Computed values

| Formula | Case | Functional | Remark | Mean Born effective charge of Ta along a [e] | Mean Born effective charge of Ta along b [e] | Mean Born effective charge of Ta along c [e] | Mean Born effective charge of O along a [e] | Mean Born effective charge of O along b [e] | Mean Born effective charge of O along c [e] |
|---|---|---|---|---|---|---|---|---|---|
| anatase TiO2 with 1 Dy for Ti and 1 Ta for Ti in 16 formula units | lowest arrangement found, stress-free, space group P1, the ideal anatase cell's axes a ≤ b | PBEsol on r²SCAN+rVV10 geometries | not checked against measurements | 7.35 | 7.01 | 6.95 | -3.12 | -3.14 | -2.75 |